DFT results

the surface formed by adsorbing HF on bare AlN(10-10) at an areal density of 4.3 nm⁻² (0.93 nm² cell) was studied in r2SCAN+rVV10 (remark: from a provisional projection), where its ⟨ICOHP⟩ of H–N bonds, added H bound to 1 N equals -8.63 eV and its mean ICOBI per H–N bond, added H with 1 N neighbors equals 0.83.